{"formula": "AgAu5P", "sg": "P4/mmm", "xc": "PBEsol", "energy of formation [eV per atom]": 0.1}
{"formula": "ScTlSe2O8", "sg": "P-3m1", "case": "on the lattice of ScTlS2O8", "xc": "HSE06", "computed band gap [eV]": 5.7}
{"formula": "Y4Cu4Se3STe4", "sg": "Pm", "xc": "DD-PBE0", "computed smallest direct gap [eV]": 1.997}
{"formula": "BaSr2Hg4", "sg": "Immm", "case": "-1.5% biaxial strain in the (001) plane", "xc": "HSE06", "computed band gap [eV]": 0.0}
{"formula": "tetragonal MnAlSn", "sg": "P4/nmm", "case": "moments aligned in the same direction", "xc": "WC", "largest spin moment on one atom [μB]": 1.970}
{"formula": "monoclinic BaAg2GeS3Se", "sg": "P2_1", "case": "-1% isotropic strain within the (100) plane", "xc": "PBEsol", "volume [Å³ per atom]": 24}
{"formula": "orthorhombic Hf4Fe4Cu2Rh2AlIn3", "sg": "Fmm2", "case": "-0.5% isotropic strain within the (001) plane", "xc": "r2SCAN", "remark": "doubtful", "volume [Å³ per atom]": 16}
{"formula": "rhombohedral In3Al4P4As3", "sg": "R3m", "case": "under an applied pressure of 1.5 GPa", "xc": "PBEsol", "mean electron mass [electron masses]": 0.35}
{"formula": "rhombohedral RbBiS2", "sg": "R-3m", "xc": "PBEsol", "density [g/cm³]": 5.312, "mean distance to the nearest neighbour [Å]": 2.950, "lattice constant a [Å]": 4.120, "lattice constant c [Å]": 22.88, "mean distance from the Bi site to its 6 nearest neighbours [Å]": 2.840}
{"formula": "cubic SrVF6", "sg": "Fm-3m", "case": "fixed SrMoF6 cell", "xc": "PBEsol", "bulk modulus [GPa]": 33}
{"formula": "FeCo4Ni8", "sg": "C2/m", "case": "at 6 GPa", "xc": "SevenNet-l3i5 (machine-learned potential)", "volume [Å³ per atom]": 11}
{"formula": "cubic perovskite AgTaO3", "case": "fixed KTaO3 cell", "xc": "r2SCAN", "mean electron mass [electron masses]": 0.36}
{"formula": "hexagonal MgFe6As4", "sg": "P-6m2", "xc": "PBEsol+SOC", "computed band gap [eV]": 0.0}
{"formula": "triclinic C10H10Cl2CdN6O2", "sg": "P-1", "case": "under an applied pressure of 2 GPa", "xc": "r²SCAN+D3(BJ)", "lattice constant a [Å]": 3.596, "lattice constant b [Å]": 6.208, "lattice constant c [Å]": 14.03, "density [g/cm³]": 2.356, "mean distance to the nearest neighbour [Å]": 1.271, "shortest distance from Cd to its first shell of neighbours [Å]": 2.385}
{"formula": "triclinic Ag2ZnSiSSe3", "sg": "P1", "xc": "HSE06", "density [g/cm³]": 5.111, "mean distance to the nearest neighbour [Å]": 2.330}
{"formula": "monoclinic MnZnF4", "sg": "C2/c", "xc": "r2SCAN", "remark": "doubtful", "hole mass (harmonic mean over directions) [m_e]": 4.063}